| Compound | Case | Functional | Shortest Al-Al bond distance [Å] | Longest Al–Al bond length [Å] | Surface–adsorbate Al–O bond length [Å] |
|---|---|---|---|---|---|
| pristine aluminum (111) substrate | surface Al atom (bonded to 9 Al, and to O of the adsorbate; 0.2 Å above the adsorbate-free surface's top heavy atom) beside intact adsorbed Si(OEt)4, surface concentration Γ = 0.91 nm⁻² | r²SCAN+rVV10 | 2.82 | 3.01 | 2.27 |